Calculated properties

pyridine molecule adsorbed on bare Rh(111), coverage 1.01 per nm², intact
functional: r2SCAN+rVV10
shortest bond length between an C atom of the adsorbate and an Rh atom of the surface: 2.17 Å
shortest bond length between an N atom of the adsorbate and an Rh atom of the surface: 2.09 Å
largest-magnitude change in C-C bond length on adsorption (signed): 0.067 Å
largest change in C-N bond length on adsorption: 0.057 Å